Within r2SCAN+rVV10, a free-standing (11-20) film of 14 cation layers cut from wurtzite (P63mc) ZnO (bare) (remark: not checked against measurements) is found to have a mean bond length of O bound to 3 cations (at the surface) of 1.89 Å and a mean Bader charge of O bound to 3 cations (at the surface) of -1.21 e.
initially clean bixbyite In2O3(111) with 6.8 O atoms per nm² each replaced by 2 Br (1.78 nm² cell) was studied in RPBE//r2SCAN+rVV10 (remark: a rebuilt layer, which a real surface needn't reach), where its shift of the vacuum level from the unmodified surface (against the potential deep in the slab) equals 1.38 eV.
AlMe adsorbed on bare Cu(111) (coverage 1.14 per nm², intact) was studied in vdW-DF2 (remark: the same calculation in r2SCAN+rVV10 missed its lab check), where its adsorption energy (negative if bound) equals -2.04 eV.
Within ωB97X-D3(BJ), gaseous BMe2(CH2tBu) (name: dimethyl(neopentyl)borane) is found to have a B-C distance (center to ligand) of 1.581 Å, a smallest C-B-C angle of 116 degrees and a largest C-B-C angle of 127 degrees.
A fluorine–lithium defect pair (FO–LiZn) in GaInO4Zn [P2/m] (with its cations ordered, in its lowest form at each charge) was studied in DD-r2SCAN (remark: the supercell may bias an open shell's anisotropy; not checked against measurements), where its lowest principal value of the elastic dipole (positive if it expands the crystal) (charge +1, Fermi level at the valence band top) equals 1.5 eV, its middle principal value of the elastic dipole (positive if it expands the crystal) (charge +1, Fermi level at the valence band top) equals 1.8 eV and its highest principal value of the elastic dipole (positive if it expands the crystal) (charge +1, Fermi level at the valence band top) equals 2.9 eV.
Within DFT-r2SCAN, an O atom (bonded to 2 In and 1 Ga; 2.85 Å from the defect) at an O vacancy holding one H (charge -1; as H on metal; the missing O was bonded to 1 In and 2 Ga; nearest metals Ga at 1.9 Å, Ga at 2.0 Å, In at 2.2 Å, In at 3.1 Å and Ga at 3.2 Å) in non-crystalline In-Ga oxide of metal composition In:Ga = 1:1 (remark: not checked against measurements; a learned potential made the glass; it may ionize in a larger cell; metals trap two of the electrons, and in HSE06 such forms are almost never as stable as charge +1; without the cell's charged background, about 0.2 eV higher per unit of positive charge; with the core hole its sign may differ) is found to have an initial-state O 1s binding-energy shift (relative to its element's mean in the defect-free film) of -0.27 eV and an initial-state O 1s binding-energy shift (relative to the same atom without the defect) of -0.12 eV.
A nitrogen–nitrogen defect pair (NO–NO) in corundum (Al2O3) (charge +2, spin 1, about C1 symmetry, nucleus: Al with 5 O at 1.84 to 1.97 Å and 1 N at 2.05 Å, 2.05 Å from the atom with the most spin) was studied in DD-PBE0 on HSE06 geometries (remark: the isotropic part lacks core polarization), where its isotropic ²⁷Al hyperfine coupling a equals 20.4 MHz and its axial ²⁷Al hyperfine coupling b (A∥ = a + 2b) equals 3.75 MHz.
2H-phase WS2 (P63/mmc) with 2% Nb-for-W substitution (dopant concentration 3.7×10²⁰ cm⁻³) (bulk layered crystal, periodic array of neutral dopants, at the undoped r2SCAN+rVV10 lattice, no spin-orbit coupling) was studied in TASK on r2SCAN+rVV10 geometries (remark: not checked against measurements), where its Fermi level below the valence band edge equals 0.258 eV and its Fermi level below the conduction band edge equals 1.599 eV.
The etch step (*O)2SiF2 + H2O(g) → (*O)SiF2(OH) + *OH (H2O breaking the Si-O back bond) on amorphous SiO2 with a surface F coverage of 4.1 nm⁻² (at the Si that starts bonded to F at 1.56, F at 1.58, O at 1.60 and O at 1.61 Å, whose 1.61 Å bond breaks, 1.45 nm² cell) was studied in transition-state theory on HSE06-D3(BJ)//r2SCAN+rVV10 with a ωB97M-V cluster correction (remark: r2SCAN+rVV10 missed its lab check on barriers; one patch of a glass that a learned potential made; one site of one small amorphous model; the surface is metastable, as it has a lower form), where its log10 of the rate of crossing the barrier in s⁻¹ (from the gas at 1 Torr, per free site, 25 °C) equals -12.9, its log10 of the rate of crossing the barrier in s⁻¹ (from the gas at 1 Torr, per free site, 250 °C) equals -6.4, its log10 of the rate of crossing the barrier in s⁻¹ (from the gas at 1 Torr, per free site, 600 °C) equals -2.8, its log10 of the rate constant of crossing the barrier in s⁻¹ (from the adsorbed state, 25 °C) equals -7.5 and its log10 of the rate constant of crossing the barrier in s⁻¹ (from the adsorbed state, 250 °C) equals 0.6.
Within PBEsol on HSE06 geometries, a tantalum interstitial defect (Ta_i) in diamond cubic Si [Fd-3m] (charge 0, spin 1/2, about C3v symmetry, nucleus: Si with 4 Si at 2.34 to 2.35 Å, 4.53 Å from the atom with the most spin, mean of 3 alike) (remark: sensitive to the k-mesh; the isotropic part lacks core polarization) is found to have an isotropic ²⁹Si hyperfine coupling a of -18.7 MHz and an axial ²⁹Si hyperfine coupling b (A∥ = a + 2b) of -0.42 MHz.
the decomposition of surface-bound MoF5 to surface-bound MoF4 and fluorine adatom on Mo(321) was studied in optB88-vdW//rev-vdW-DF2 (remark: this method puts whole depositions too far uphill), where its reaction energy (each species adsorbed separately) equals -1.43 eV.
the reaction Ru(tmm)(CO)3* → Ru(tmm)(CO)2* + CO* on Ru(0001) precovered with 10.1 O per nm² (1.59 nm² cell, tmm: trimethylenemethane) was studied in optB88-vdW//rev-vdW-DF2 (remark: the same calculation in rev-vdW-DF2 missed its lab check on clean surfaces' barriers), where its activation barrier from the adsorbed reactant equals 0.26 eV and its energy of the transition state relative to the gas-phase reactant equals -1.19 eV.
Within ωB97M-V//ωB97X-D3(BJ), the unimolecular decomposition IrFCl2⁻ → F⁻ + IrCl2 in vacuum (remark: not checked against measurements) is found to have a dissociation energy at 0 K of 3.19 eV.
A vanadium dopant on a silicon site in zinc-blende GeSi [F-43m] (ordered model, charge -1, 2 unpaired electrons, no free-carrier scattering) was studied in HSE06 (partly with r2SCAN force constants) + T-matrix and Boltzmann transport (remark: the same calculation in r2SCAN missed its lab check on dopants that give free carriers; leaves out scattering by the defect's spin or reorientation; from a small supercell, whose images affect the defect strongly; the real, disordered material conducts heat much less well), where its lattice thermal conductivity at 300 K (1e17 defects/cm³) equals 132 W/(m K), its lattice thermal conductivity at 300 K (1e18 defects/cm³) equals 127 W/(m K), its lattice thermal conductivity at 300 K (1e19 defects/cm³) equals 100 W/(m K), its lattice thermal conductivity at 300 K (1e20 defects/cm³) equals 51.0 W/(m K) and its lattice thermal conductivity at 300 K (1e21 defects/cm³) equals 18.6 W/(m K).
Within PBEsol (partly with r2SCAN force constants) + T-matrix and Boltzmann transport, an yttrium dopant on a boron site (YB) in c-AsB (neutral, Y relaxed off the site, like an interstitial beside a vacancy, 1e20 defects/cm³) (remark: the same calculation in r2SCAN missed its lab check; from a small supercell, whose images affect the defect strongly) is found to have a mean phonon-defect scattering rate (1.5 THz) of 1.9 ns⁻¹, a mean phonon-defect scattering rate (2 THz) of 14 ns⁻¹, a mean phonon-defect scattering rate (3 THz) of 100 ns⁻¹, a mean phonon-defect scattering rate (4 THz) of 140 ns⁻¹, a mean phonon-defect scattering rate (6 THz) of 91 ns⁻¹ and a mean phonon-defect scattering rate (8 THz) of 94 ns⁻¹.
Within PBE0-D3(BJ), the gas-phase reaction Co(CO)2(NO)(PEt3) → Co(CO)2(NO) + PEt3 is found to have a Co-P distance to the leaving ligand in the reactant of 2.190 Å, a total Wiberg-Mayer bond order to the leaving ligand of 0.39, a relaxed force constant of the bond that breaks of 141 N/m, a Bader charge on the leaving ligand in the reactant of 0.29 e and an electronic dissociation energy to unrelaxed fragments of 212 kJ/mol.
Within r2SCAN+rVV10, a shorted capacitor of tetragonal (P4mm) KNbO3 (001) between TiC(001) electrodes (16 cation planes thick, ending in NbO2 below and KO above, rock-salt TiC strained to fit the film, abrupt single-domain model, polarized away from the top interface, planes counted from the interface that the polarization points away from) (remark: not checked against measurements; the electrode is strained by up to 8.1%) is found to have a mean cation Bader charge in cation plane 7 of 0.83 e, a mean cation Bader charge in cation plane 8 of 2.87 e, a mean cation Bader charge in cation plane 9 of 0.83 e, a mean cation Bader charge in cation plane 10 of 2.87 e, a mean cation Bader charge in cation plane 11 of 0.83 e and a mean cation Bader charge in cation plane 12 of 2.86 e.
An ordered monolayer of the amine C4H11N (R-NH2 → RNH2*, R = butyl) on bare m-HfO2(-111) surface (4.58 molecules per nm², 2 per cell) was studied in optB88-vdW on rev-vdW-DF2 geometries (remark: not checked against measurements), where its reaction energy per molecule (from the uncoated surface and the gas, negative if favourable) equals -1.54 eV.
Within r2SCAN-D4//ωB97X-D3(BJ), the entrance-channel complex of the gas-phase Rh(CH2CHCH2)(CO)2 + AlCl3 → RhCl(CO)2 + Al(CH2CHCH2)Cl2 exchange reaction (singlet) (remark: not checked against measurements) is found to have an enthalpy at 298 K relative to the separated reactants of -101.1 kJ/mol.
the reaction CH3C(CH3)N* + O* → CH3C(CH2)N* + OH* on Co(0001) was studied in rev-vdW-DF2 (remark: this method missed its lab check), where its activation barrier from the separately adsorbed reactants equals 1.01 eV.
tetragonal (P42/nmc) ZrO2 with uncompensated vacancies on 6.25% of the O sites (stress-free, Zr32O60 cell) was studied in DFT (LDA) (remark: not checked against measurements; the gap is narrow, which makes responses unsure), where its mean optical permittivity equals 7.34.
Within HSE06 (partly with r2SCAN force constants) + T-matrix and Boltzmann transport, an indium dopant on a gallium site (InGa) in corundum-type Ga2O3 (neutral, 1e20 defects/cm³) (remark: the same calculation in r2SCAN missed its lab check) is found to have a mean phonon-defect scattering rate from the force-constant change alone (1.5 THz) of 0.15 ns⁻¹, a mean phonon-defect scattering rate from the force-constant change alone (2 THz) of 0.53 ns⁻¹, a mean phonon-defect scattering rate from the force-constant change alone (3 THz) of 3.9 ns⁻¹, a mean phonon-defect scattering rate from the force-constant change alone (4 THz) of 18 ns⁻¹, a mean phonon-defect scattering rate from the force-constant change alone (6 THz) of 11 ns⁻¹ and a mean phonon-defect scattering rate from the force-constant change alone (8 THz) of 33 ns⁻¹.
Within HSE06 ΔSCF, an Al atom (bonded to 4 O at 1.76 to 1.91 Å and 1 F at 2.02 Å; bonded to the added F; 2.0 Å into the amorphous Al2O3 from the interface) at an O vacancy with added F (charge +1; 0.3 Å into the amorphous Al2O3 from the interface) in a stack of Al2O3 on SiO2 (both amorphous) (remark: atoms' shifts narrowly missed their lab check; one small model of the interface; includes a wider rearrangement of the stack; the frozen core made Al's shifts 12% off in test molecules) is found to have a core-level Al 2p binding-energy shift (relative to the mean line inside the amorphous Al2O3 without the defect) of 1.00 eV.
gaseous Co(OMe) (name: methoxocobalt) was studied in ωB97M-V without VV10//ωB97X-D3(BJ) (remark: not checked against measurements; a ground state's spin is unsure; spin-contaminated), where its mean static electronic polarizability equals 10.3 Å³.